{"compound": "monoclinic Cu₂TiTe₃", "space_group": "C2/m, #12", "method": "r2SCAN meta-GGA", "5p orbital population per Te atom (occupied states)": 4.5, "Te 5p-band center vs. EF (occupied states) [eV]": -3.30}
{"compound": "cubic RuPdGa₂", "space_group": "Fm3̄m, #225", "method": "r2SCAN meta-GGA", "4p orbital population per Ga atom (occupied states)": 2.0, "Ga 4p-band center vs. EF (occupied states) [eV]": -4.78}
{"compound": "monoclinic LiPaS₃", "space_group": "C2/m, #12", "method": "r²SCAN+rVV10", "6d orbital population per Pa atom (occupied states)": 2.7, "5f orbital population per Pa atom (occupied states)": 1.7, "occupied Pa 5f band centre relative to the VBM [eV]": -0.97, "3p orbital population per S atom (occupied states)": 4.5, "occupied S 3p band centre relative to the VBM [eV]": -1.50}
{"compound": "hexagonal Mo₂FeNi₃", "space_group": "P6₃/mmc, #194", "method": "r2SCAN meta-GGA", "4d orbital population per Mo atom (occupied states)": 5.4, "Mo 4d-band center vs. EF (occupied states) [eV]": -2.43, "3d orbital population per Fe atom (occupied states)": 6.6, "Fe 3d-band center vs. EF (occupied states) [eV]": -3.50, "3d orbital population per Ni atom (occupied states)": 8.7, "Ni 3d-band center vs. EF (occupied states) [eV]": -2.69}
{"compound": "tetragonal Zr₂MnRu₅B₂", "space_group": "P4/mbm, #127", "method": "r2SCAN meta-GGA", "4d orbital population per Zr atom (occupied states)": 2.9, "Zr 4d-band center vs. EF (occupied states) [eV]": -2.69, "3d orbital population per Mn atom (occupied states)": 5.5, "Mn 3d-band center vs. EF (occupied states) [eV]": -2.58, "4d orbital population per Ru atom (occupied states)": 7.3, "Ru 4d-band center vs. EF (occupied states) [eV]": -2.64}
{"compound": "tetragonal LiBa₂Pd₄Bi₃", "space_group": "P4̄m2, #115", "method": "r²SCAN+rVV10", "5p orbital population per Ba atom (occupied states)": 6.0, "Ba 5p-band center vs. EF (occupied states) [eV]": -13.64, "4d orbital population per Pd atom (occupied states)": 9.5, "Pd 4d-band center vs. EF (occupied states) [eV]": -2.82, "6s orbital population per Bi atom (occupied states)": 1.7, "Bi 6s-band center vs. EF (occupied states) [eV]": -11.14}
{"compound": "TiPt6In", "space_group": "P4/mmm", "method": "r2SCAN meta-GGA", "5p orbital population per In atom (occupied states)": 2.1, "In 5p-band center vs. EF (occupied states) [eV]": -4.79}
{"compound": "orthorhombic RbSeH·H₂O", "space_group": "Cmc2₁, #36", "method": "r²SCAN+rVV10", "4p orbital population per Se atom (occupied states)": 4.8, "occupied Se 4p band centre relative to the VBM [eV]": -1.13}
{"compound": "tetragonal LaSc₂Ag₂", "space_group": "P4/mbm, #127", "method": "r2SCAN meta-GGA", "4d orbital population per Ag atom (occupied states)": 9.7, "Ag 4d-band center vs. EF (occupied states) [eV]": -5.13}
{"compound": "trigonal W₂MoTe₂S₄", "space_group": "P3m1, #156", "method": "r²SCAN+rVV10", "5p orbital population per Te atom (occupied states)": 4.0, "occupied Te 5p band centre relative to the VBM [eV]": -3.65, "3p orbital population per S atom (occupied states)": 4.3, "occupied S 3p band centre relative to the VBM [eV]": -4.93}
{"compound": "NiPd3Sb12", "space_group": "R-3", "method": "r²SCAN+rVV10", "3d orbital population per Ni atom (occupied states)": 8.9, "Ni 3d-band center vs. EF (occupied states) [eV]": -2.65, "4d orbital population per Pd atom (occupied states)": 9.2, "Pd 4d-band center vs. EF (occupied states) [eV]": -4.20, "5s orbital population per Sb atom (occupied states)": 1.7, "Sb 5s-band center vs. EF (occupied states) [eV]": -9.65}
{"compound": "Ti2Co2Ag", "space_group": "P4/mbm", "method": "r2SCAN meta-GGA", "3d orbital population per Ti atom (occupied states)": 3.0, "Ti 3d-band center vs. EF (occupied states) [eV]": -1.97, "3d orbital population per Co atom (occupied states)": 7.9, "Co 3d-band center vs. EF (occupied states) [eV]": -1.85, "4d orbital population per Ag atom (occupied states)": 9.7, "Ag 4d-band center vs. EF (occupied states) [eV]": -5.26}
{"compound": "tetragonal MgTi₄Ni₅", "space_group": "P4/mmm, #123", "method": "r2SCAN meta-GGA", "3d orbital population per Ti atom (occupied states)": 2.9, "Ti 3d-band center vs. EF (occupied states) [eV]": -2.41, "3d orbital population per Ni atom (occupied states)": 8.8, "Ni 3d-band center vs. EF (occupied states) [eV]": -2.45}
{"compound": "monoclinic La₆Rh₂Sn", "space_group": "C2/m, #12", "method": "r2SCAN meta-GGA", "5s orbital population per Sn atom (occupied states)": 1.4, "Sn 5s-band center vs. EF (occupied states) [eV]": -7.06, "5p orbital population per Sn atom (occupied states)": 2.9, "Sn 5p-band center vs. EF (occupied states) [eV]": -1.74}
{"compound": "orthorhombic Y₃Pd₄In₄", "space_group": "Immm, #71", "method": "r2SCAN meta-GGA", "5p orbital population per In atom (occupied states)": 2.2, "In 5p-band center vs. EF (occupied states) [eV]": -2.83}
{"compound": "hexagonal MnNi₃Ge₂", "space_group": "P6₃/mmc, #194", "method": "r2SCAN meta-GGA", "3d orbital population per Mn atom (occupied states)": 5.6, "Mn 3d-band center vs. EF (occupied states) [eV]": -3.33, "3d orbital population per Ni atom (occupied states)": 8.9, "Ni 3d-band center vs. EF (occupied states) [eV]": -2.41, "4s orbital population per Ge atom (occupied states)": 1.5, "Ge 4s-band center vs. EF (occupied states) [eV]": -9.90}
{"compound": "tetragonal CoSe", "method": "r²SCAN+rVV10", "3d orbital population per Co atom (occupied states)": 7.7, "Co 3d-band center vs. EF (occupied states) [eV]": -2.55, "4p orbital population per Se atom (occupied states)": 4.5, "Se 4p-band center vs. EF (occupied states) [eV]": -4.27}
{"compound": "rhombohedral KTl₂CrBr₆", "space_group": "R3̄, #148", "method": "r²SCAN+U+rVV10", "3p orbital population per K atom (occupied states)": 6.0, "occupied K 3p band centre relative to the VBM [eV]": -12.49, "6s orbital population per Tl atom (occupied states)": 2.0, "occupied Tl 6s band centre relative to the VBM [eV]": -3.51, "6p orbital population per Tl atom (occupied states)": 0.8, "3d orbital population per Cr atom (occupied states)": 4.5}
{"compound": "NdTeCl", "space_group": "P4/nmm", "method": "r²SCAN+rVV10", "5d orbital population per Nd atom (occupied states)": 1.8, "5s orbital population per Te atom (occupied states)": 1.7, "occupied Te 5s band centre relative to the VBM [eV]": -10.35, "5p orbital population per Te atom (occupied states)": 4.6, "occupied Te 5p band centre relative to the VBM [eV]": -1.85, "3p orbital population per Cl atom (occupied states)": 5.4}
{"compound": "monoclinic Ca₂AlRuO₆", "space_group": "C2/m, #12", "method": "r2SCAN meta-GGA", "3p orbital population per Al atom (occupied states)": 0.6, "occupied Al 3p band centre relative to the VBM [eV]": -4.86, "4d orbital population per Ru atom (occupied states)": 5.6, "occupied Ru 4d band centre relative to the VBM [eV]": -4.38, "2p orbital population per O atom (occupied states)": 5.1, "occupied O 2p band centre relative to the VBM [eV]": -3.01}
{"compound": "orthorhombic Ti₂Zn₃In₃", "space_group": "Pmmm, #47", "method": "r2SCAN meta-GGA", "3d orbital population per Ti atom (occupied states)": 3.2, "Ti 3d-band center vs. EF (occupied states) [eV]": -1.44, "3d orbital population per Zn atom (occupied states)": 10, "Zn 3d-band center vs. EF (occupied states) [eV]": -7.56, "5s orbital population per In atom (occupied states)": 1.2, "In 5s-band center vs. EF (occupied states) [eV]": -6.34}
{"compound": "monoclinic TiSe₃", "space_group": "P2₁/m, #11", "method": "r²SCAN+rVV10", "3d orbital population per Ti atom (occupied states)": 2.7, "occupied Ti 3d band centre relative to the VBM [eV]": -2.49, "4p orbital population per Se atom (occupied states)": 4.3, "occupied Se 4p band centre relative to the VBM [eV]": -3.34}
{"compound": "hexagonal Sc₄GaSiC₂", "space_group": "P6̄m2, #187", "method": "r2SCAN meta-GGA", "3d orbital population per Sc atom (occupied states)": 1.7, "4s orbital population per Ga atom (occupied states)": 1.4, "Ga 4s-band center vs. EF (occupied states) [eV]": -5.34, "4p orbital population per Ga atom (occupied states)": 2.3, "Ga 4p-band center vs. EF (occupied states) [eV]": -1.49, "3p orbital population per Si atom (occupied states)": 2.9}
{"compound": "monoclinic Mn₃FeNb₈O₂₄", "space_group": "P2, #3", "method": "r²SCAN+U", "3d orbital population per Mn atom (occupied states)": 5.1, "occupied Mn 3d band centre relative to the VBM [eV]": -2.75, "3d orbital population per Fe atom (occupied states)": 6.1, "occupied Fe 3d band centre relative to the VBM [eV]": -3.45, "4d orbital population per Nb atom (occupied states)": 2.5, "occupied Nb 4d band centre relative to the VBM [eV]": -5.37}